DFT results

When C on the O site (C_O) in wurtzite zinc monoxide (charge +1, spin 3/2, about C3v symmetry, nucleus: Zn with 4 O at 1.96 to 1.99 Å, 3.81 Å from the atom with the most spin, mean of 6 alike) is calculated with HSE06 (remark: this charge is never the stable one; the isotropic part lacks core polarization), the ⁶⁷Zn Fermi contact parameter a is -0.78 MHz and the Zn-67 anisotropic HFCC A_dip (A∥ = A_iso + 2A_dip) is 0.06 MHz.